tungsten trisulfide (No. 191) | PBEsol | formation energy -0.06 eV per atom
In2AlPAs2 (No. 156) | PBE | formation energy -0.30 eV per atom
N-phase sodium niobate | r2SCAN | formation energy -2.80 eV per atom; vs measured: NaNbO3 (Pbcm): formation enthalpy = -1315.9 kJ/mol, or -2.7277 eV/atom (298 K)
Pb3SSe2 (No. 164) | PBEsol | formation energy -0.54 eV per atom
TaW3Si8 (Cmmm) | PBE (remark: doubtful: it includes the strain energy of another functional's geometry) | formation energy -0.34 eV per atom
gallium phosphide (No. 166) | r2SCAN (remark: doubtful: it includes the strain energy of another functional's geometry) | formation energy -0.34 eV per atom; vs measured: GaP (cubic, F-43m): formation enthalpy = -102 kJ/mol
Ba2ZrTaO6 (No. 123) | RPBE (remark: doubtful: it includes the strain energy of another functional's geometry) | formation energy -2.87 eV per atom
GeSi2C2Sn (No. 44) | optB88-vdW (remark: doubtful: it includes the strain energy of another functional's geometry) | formation energy 0.26 eV per atom
Al3P2As (Cm) | r²SCAN+rVV10 (remark: doubtful: it includes the strain energy of another functional's geometry) | formation energy -0.69 eV per atom
TiWRuCu (No. 99) | LAK (remark: doubtful: it includes the strain energy of another functional's geometry) | formation energy 0.07 eV per atom
SnHgS2 (No. 187) | rev-vdW-DF2 | formation energy -0.15 eV per atom
LiNa2H6 (No. 189) | PET-OMat-S (machine-learned potential) | formation energy 0.35 eV per atom
CdGe2SiS5 (No. 8) | PBE | formation energy -0.28 eV per atom
MnNi (No. 166) | LDA (remark: doubtful) | formation energy 0.05 eV per atom
Mg6S3Te2Se (No. 157) | PBE | formation energy -1.18 eV per atom
Sr2ZrTiO6 (I4/m) | LDA (remark: doubtful: it includes the strain energy of another functional's geometry) | formation energy -3.60 eV per atom
TaNbAs2O10 (No. 6) | PBEsol | formation energy -1.89 eV per atom
Hg5STe4 (R3m) | PBEsol | formation energy -0.17 eV per atom
RbInClBr (No. 99) | MACE-MPA-0 (machine-learned potential) | formation energy -1.36 eV per atom
MoAl2 (No. 225) | PET-OMat-S (machine-learned potential) | formation energy 0.45 eV per atom
LiLuO2 (No. 166) | MACE-MPA-0 (machine-learned potential) | formation energy -3.11 eV per atom
Fe2PtNi5 (P4/mmm) | PET-OMat-S (machine-learned potential) | formation energy -0.12 eV per atom
Ba2TiZrO6 (No. 123) | r2SCAN | formation energy -3.49 eV per atom
CaHfMn4Si4 (C2/m) | PET-OMat-S (machine-learned potential) | formation energy -0.50 eV per atom
MnFe2Co4Ni5 (No. 47) | PET-OMat-S (machine-learned potential) | formation energy -0.04 eV per atom
Ta4NbV3C4 (No. 6) | LDA (remark: doubtful: it includes the strain energy of another functional's geometry) | formation energy -0.54 eV per atom
Ba2TiPbO6 (No. 123) | MACE-MPA-0 (machine-learned potential) | formation energy -2.49 eV per atom
WReS3Se (P3m1) | PBE (remark: doubtful: it includes the strain energy of another functional's geometry) | formation energy -0.46 eV per atom
CoCu2 (No. 225) | PBEsol | formation energy 0.74 eV per atom
barium yttrium tantalate (No. 225) | r2SCAN | formation energy -3.52 eV per atom
SbFeSe3 (No. 161) | PBEsol | formation energy -0.15 eV per atom
In4Sb3As (No. 215) | PET-MAD-S 1.6 (machine-learned potential) | formation energy -0.26 eV per atom